r²SCAN+rVV10 predicts that Y₂CuGe₃ [Fmmm, no. 69] (remark: 76% if the elements aren't told apart) has a dominant facet family's share of the equilibrium crystal shape (ECS) area of 61 %.

r2SCAN gives Cu₇Si₂ [P3̄m1, no. 164] (remark: 52% if the elements aren't told apart) a dominant facet family's share of the equilibrium crystal shape (ECS) area of 23 %.

r2SCAN gives NbFeAl [Amm2, no. 38] (remark: 31% if the elements aren't told apart) a dominant facet family's share of the equilibrium crystal shape (ECS) area of 22 %.

r2SCAN predicts that Y₂Zn₅Al₃ [Ibam, no. 72] (remark: 42% if the elements aren't told apart) has a dominant facet family's share of the equilibrium crystal shape (ECS) area of 30 %.

r²SCAN+rVV10 predicts that TbRuCu [Imma, no. 74] (remark: 39% if the elements aren't told apart) has a dominant facet family's share of the equilibrium crystal shape (ECS) area of 21 %.

r²SCAN+rVV10 predicts that Mg3TeSe2 [Cc] has a dominant facet family's share of the equilibrium crystal shape (ECS) area of 32 % and a sphericity (Wulff construction) of 0.904.

r2SCAN gives ScHf2Sn [Cmcm] (remark: 41% if the elements aren't told apart) a dominant facet family's share of the equilibrium crystal shape (ECS) area of 27 %.

r2SCAN gives Fe₅Pt [Cmmm, no. 65] (remark: 35% if the elements aren't told apart) a dominant facet family's share of the equilibrium crystal shape (ECS) area of 21 %.

r2SCAN gives ZrWMo [Imma] (remark: 65% if the elements aren't told apart) a dominant facet family's share of the equilibrium crystal shape (ECS) area of 24.4 %.

r2SCAN gives Fe₈Co₂Si [C2/m, no. 12] (remark: 38% if the elements aren't told apart) a dominant facet family's share of the equilibrium crystal shape (ECS) area of 20 %.

r²SCAN+rVV10 predicts that TlNd₄Te₃ [I4/mmm, no. 139] (remark: 94% if the elements aren't told apart) has a dominant facet family's share of the equilibrium crystal shape (ECS) area of 63 %.

r2SCAN gives Fe₇Ni₅ [Cmmm, no. 65] (remark: 46% if the elements aren't told apart) a dominant facet family's share of the equilibrium crystal shape (ECS) area of 23 %.

r²SCAN+rVV10 predicts that Sc₃SeS₂ [Immm, no. 71] (remark: 100% if the elements aren't told apart) has a dominant facet family's share of the equilibrium crystal shape (ECS) area of 65 %.

r²SCAN+rVV10 gives Fe₈Al₃ [R3̄m, no. 166] (remark: 52% if the elements aren't told apart) a dominant facet family's share of the equilibrium crystal shape (ECS) area of 26 %.

r2SCAN predicts that In₃Se₄ [R3̄m, no. 166] has a dominant facet family's share of the equilibrium crystal shape (ECS) area of 82 % and a degree of elongation of the equilibrium particle shape of 1.

r²SCAN+rVV10 predicts that HgZnSn2Sb4 [I-4] (remark: 29% if the elements aren't told apart) has a dominant facet family's share of the equilibrium crystal shape (ECS) area of 23 %.